DFT results

monoclinic K2 S3 Ti1 (C2/c, monoclinic)
functional: r²SCAN+rVV10
electron effective mass m*: 1.20 m0